First-principles data

compound, symmetry, case, method, result
rutile vanadium dioxide, No. 136, "bismuth atom occupying a vanadium lattice site (Bi_V), 25% Bi-doped, under +2.4% (001) epitaxial strain", r²SCAN, density of electronic states g(E) within roughly 0.4 eV on either side of the Fermi level 0.317 states/eV per atom; spin polarization near EF 81.29 %; net spin magnetic moment per cell 2.107 μB; maximum atom-resolved spin moment 0.973 μB
hexagonal S4 V1 W1, No. 187, -, DFT-LDA, density of electronic states g(E) within roughly 0.4 eV on either side of the Fermi level 0.401 states/eV per atom; maximum atom-resolved spin moment 0.000 μB; spin polarization near EF -6.54 %